First-principles data

VHf2C [P6_3/mmc, #194] | HSE | volume 16.3 Å³ per atom
CuPtHf4 [P4/mmm, #123] | HSE | volume 19.3 Å³ per atom
Mg4RhPd2Au [R-3m], +2% uniaxial strain along [0001] | PET-MAD-S 1.6 (machine-learned potential) | volume 15.9 Å³ per atom
TiVSi2C4 [P3m1, #156] | MACE-MPA-0 (machine-learned potential) | volume 11.4 Å³ per atom
B2Al4P5As [P3m1], +1.5% biaxial strain in the (0001) plane | GGA-PBEsol | volume 18.2 Å³ per atom
PbTi2 [Cmcm, #63] | HSE (remark: doubtful: it relaxed to a cell whose proportions differ from the given one's by over 8%) | volume 18.9 Å³ per atom
CuTaTi [P4/nmm, #129], at 6 GPa | HISS | volume 15.0 Å³ per atom
AlPtTi [P6_3/mmc, #194] | r²SCAN | volume 15.3 Å³ per atom
BaSrSe2O6 [R-3] | SCAN+rVV10 | volume 17.6 Å³ per atom
chalcopyrite lithium indium selenide | PET-OMat-S+D3(BJ) (machine-learned potential) | volume 25.6 Å³ per atom
CsCl-type cobalt monosilicide | r2SCAN+rVV10 | volume 10.5 Å³ per atom
Mg3ZnO4 [P-6m2] | GGA-PBEsol | volume 11.1 Å³ per atom
WFr2OCl5 [I4mm, #107] | GGA-PBEsol | volume 30.0 Å³ per atom
Mg4LaY [F-43m] | PET-MAD-S 1.6 (machine-learned potential) | volume 27.1 Å³ per atom
Ag2CuMg4 [R-3m, #166] | GGA-PBEsol | volume 18.7 Å³ per atom
Al2GaN3 [Imm2, #44] | MACE-MPA-0 (machine-learned potential) | volume 11.0 Å³ per atom